triclinic Ni26Bi15S16(001) in P1, #1 / DFT (r2SCAN) (remark: on the NiS2 side of (001), with the saddle 0.43 eV below the gas) / kinetic barrier to dissociative adsorption of H2 gas with the r2SCAN meta-GGA 0 eV
Lu2Mg2NiCuBi4 in R3m, (01-18) surface / DFT (r2SCAN) (remark: on the second side of (01−18), with the saddle 0.58 eV below the gas) / kinetic barrier to dissociative adsorption of H2 gas with the r2SCAN meta-GGA 0 eV
CoSbSe in Pbca, (001) surface / DFT (r2SCAN) (remark: on (001), next to Co and Se) / kinetic barrier to dissociative adsorption of H2 gas with the r2SCAN meta-GGA 1.13 eV / activation barrier E_a for H2(ads) dissociation calculated with the r2SCAN functional 1.59 eV / r2SCAN transition-state energy for H2 dissociation 1.13 eV / final-state energy for H2 dissociation onto adjacent sites (r2SCAN) 0.50 eV
RhSiTe in Pbca, (001) surface / DFT (r2SCAN) (remark: on (001), with the saddle 0.04 eV below the gas) / kinetic barrier to dissociative adsorption of H2 gas with the r2SCAN meta-GGA 0 eV
tetragonal PtTiCl6(112) in I4_122, #98 / the study of a molecule's splitting in DFT (r2SCAN, on a path from the gas that only a learned potential relaxed) (remark: on (112)) / kinetic barrier to dissociative adsorption of H2 gas with the r2SCAN meta-GGA 0 eV
MoGaAl in Amm2, (001) surface / DFT (r2SCAN) (remark: on the Al side of (001), with the saddle 0.59 eV below the gas) / kinetic barrier to dissociative adsorption of H2 gas with the r2SCAN meta-GGA 0 eV
tetragonal Mg2TiO2N(001) in I4/mmm, #139 / DFT (r2SCAN) (remark: on (001), next to Mg) / kinetic barrier to dissociative adsorption of H2 gas with the r2SCAN meta-GGA 1.47 eV / r2SCAN transition-state energy for H2 dissociation 1.47 eV / final-state energy for H2 dissociation onto adjacent sites (r2SCAN) 1.00 eV
orthorhombic MnFe2Ge3(001) in Cmmm, #65 / DFT (r2SCAN) (remark: on the MnFe2Ge side of (001), next to Mn) / kinetic barrier to dissociative adsorption of H2 gas with the r2SCAN meta-GGA 0.03 eV / r2SCAN transition-state energy for H2 dissociation 0.03 eV